First-principles data

We ran r2SCAN on HSE06 geometries on a Ge–vacancy defect pair (Ge_Al–v_N) in wurtzite AlN (charge -3, spin 1/2, about Cs symmetry, nucleus: Al with 4 N at 1.83 to 2.02 Å, 2.77 Å from the atom with the most spin) (remark: the sign means little, as η is near 1) and found that its quadrupole coupling eQVzz/h of ²⁷Al is -8.54 MHz. We ran PBEsol on HSE06 geometries on Ru at an interstitial site in corundum (Al2O3) (charge 0, spin 1, about S6 symmetry, nucleus: Al with 6 O at 1.84 to 2.13 Å and 1 Ru at 2.20 Å, 2.2 Å from the atom with the most spin, mean of 2 alike) (remark: the ground state is unsure) and found that its quadrupole coupling eQVzz/h of ²⁷Al is -10.5 MHz and its net spin on the atom (in its Voronoi cell) is -0.005 electrons.